DFT results

Task: estimate the HSE06 result for MnSb4Se7 (space group C2/m) (spins up-up-down).
Answer: magnetic moment per atom 0.14 μ_B/atom

Q: What does PBEsol+DMFT give for Pd8CuAg (space group P4/m)?
A: The largest persistent d-electron local moment in the paramagnet is 0.118 μ_B, the highest instantaneous on-site magnetic moment of the d electrons is 0.688 μ_B and the ratio of the quasiparticle effective mass to the band mass is 1.203.

Q: What does r2SCAN give for Mo2AlCo5 (space group Amm2, No. 38) (remark: doubtful: it includes the strain energy of another functional's geometry)?
A: The E_form is 0.05 eV per atom.

Task: estimate the r2SCAN result for In4AlAs4Sb (space group Imm2).
Answer: transverse sound velocity v_t of the polycrystalline aggregate 2.360 km s⁻¹ and elastic-constant Debye temperature T_D 256.3 K

Q: What does HSE06 give for CaH2 (space group Fm-3m) (+1% biaxial strain in the (001) plane, other dimensions held)?
A: The nearest-neighbor distance averaged over all atoms is 2.365 Å, the shortest bond length from Ca to its first coordination sphere is 2.365 Å and the maximum first-shell Ca–neighbour separation r_max is 2.365 Å.

Task: estimate the PBEsol result for inverse perovskite Ti3InN (+2% biaxial strain in the (001) plane, other dimensions held).
Answer: elastic strain energy 10.82 meV atom⁻¹ and average in-plane stress (σ_xx + σ_yy)/2 (tensile > 0) 6.104 GPa

Q: What does SevenNet-0 (machine-learned potential) give for Pd2Ni12CuAg (space group Cmmm, No. 65)?
A: The mean atomic volume is 11.9 Å^3/atom.

Q: What does rev-vdW-DF2 give for Te2As2Se (space group R-3m)?
A: The E_form is -0.07 eV per atom.

Q: What does PBEsol+D3(BJ) give for AgAuS2 (space group C2/m, No. 12) (+2.25% biaxial strain in the (010) plane)?
A: The mean atomic volume is 19.0 Å^3/atom.

Q: What does SCAN give for Nb3Cr2Mo4 (space group P-3m1, No. 164) (on the lattice of Nb3W2Mo4) (remark: doubtful)?
A: The electronic DOS in a window of about ±0.2 eV centered on the Fermi energy is 0.667 states/eV per atom.

Q: What does MACE-MPA-0 (machine-learned potential) give for ordered MgSnP0.5As1.5 (space group Pm, No. 6)?
A: The mean atomic volume is 27.7 Å^3/atom.

Task: estimate the LAK result for CsSrH3 (space group Pm-3m, No. 221) (on the lattice of CsCaH3).
Answer: CBM effective mass 0.44 m₀